Calculated properties

- the gas-phase oxidative addition Rh(CH2CHCH2)(CO)2 + HBr → RhH(CH2CHCH2)Br(CO)2: transition-state theory with Eckart tunneling on CCSD(T)//ωB97X-D3(BJ) (remark: the same calculation in ωB97M-V missed its lab check on rates; may be far slower at low pressure; its basis overbinds saddles with such heavy atoms, so the barrier is probably too low) log10 of the rate constant in cm³ molecule⁻¹ s⁻¹ (100 °C, high-pressure limit) -19.2, log10 of the rate constant in cm³ molecule⁻¹ s⁻¹ (200 °C, high-pressure limit) -18.0, log10 of the rate constant in cm³ molecule⁻¹ s⁻¹ (300 °C, high-pressure limit) -17.2, log10 of the rate constant in cm³ molecule⁻¹ s⁻¹ (400 °C, high-pressure limit) -16.6
- ligand redistribution RuH(O)F3(g) + SiH4(g) → RuH2(O)F2(g) + SiH3F(g): transition-state theory with Eckart tunneling on PBE0-D3(BJ)//ωB97X-D3(BJ) (remark: not checked against measurements; a species has a lower, rearranged form) log10 of the rate constant in cm³ molecule⁻¹ s⁻¹ (100 °C, high-pressure limit) -21.2, log10 of the rate constant in cm³ molecule⁻¹ s⁻¹ (200 °C, high-pressure limit) -19.6, log10 of the rate constant in cm³ molecule⁻¹ s⁻¹ (300 °C, high-pressure limit) -18.5, log10 of the rate constant in cm³ molecule⁻¹ s⁻¹ (400 °C, high-pressure limit) -17.7